Computed values

* C1 Sn1 Ti2 (No. 160): DFT-r2SCAN formation energy -0.81 eV/atom
* C3 Mo2 W1 (No. 38): r2SCAN+rVV10 (remark: doubtful: it includes the strain energy of another functional's geometry) formation energy -0.22 eV/atom
* Cd4PbS5 (I4/mmm): DFT-PBEsol formation energy -0.53 eV/atom
* As3 Ca1 (No. 12): MS0 (remark: doubtful: it includes the strain energy of another functional's geometry) formation energy -0.62 eV/atom
* Au2 Ga1 In1 Te4 (No. 121): DFT-HSE06 formation energy -0.32 eV/atom
* As1 Cs2 P3 Rb2 Zn4 (No. 8): PET-MAD-S 1.6 (machine-learned potential) formation energy -0.57 eV/atom
* Al1 C2 Ti1 V4 (No. 187): optB86b-vdW (remark: doubtful: it includes the strain energy of another functional's geometry) formation energy -0.44 eV/atom
* Ga6 Rh1 Sr1 (No. 123): PET-MAD-S 1.6 (machine-learned potential) formation energy -0.52 eV/atom
* Pt1 Se6 Sn1 Zr1 (No. 8): vdW-DF-C09 formation energy -0.69 eV/atom
* N2 O1 Ta1 Y1 (No. 26): WC formation energy -2.06 eV/atom
* Al2 As3 Bi1 Ga2 (No. 160): DFT-r2SCAN formation energy -0.37 eV/atom
* F3 Ga1 V1 (No. 221): DFT-PBEsol formation energy -1.99 eV/atom